{"formula": "β-Si3N4", "case": "Ge atom occupying a Si lattice site paired with a Mg atom occupying a Si lattice site (Ge(Si)–Mg(Si)), charge -1, spin 1/2, about Cs symmetry, nucleus: N with 1 Si at 1.73 Å, 1 Ge at 1.82 Å and 1 Mg at 2.00 Å, with the most spin", "xc": "r2SCAN on HSE06 geometries", "remark": "the sign means little, as η is near 1", "CQ(¹⁴N) [MHz]": 4.16}
{"formula": "BN", "sg": "F-43m", "case": "Mn on B's site, charge -1, spin 5/2, about Td symmetry, nucleus: N with 4 B at 1.54 to 1.57 Å, 3.99 Å from the atom with the most spin, mean of 12 alike", "xc": "r2SCAN on HSE06 geometries", "CQ(¹⁴N) [MHz]": -0.53, "site spin magnetisation (Voronoi-cell integration) [electrons]": 0.009}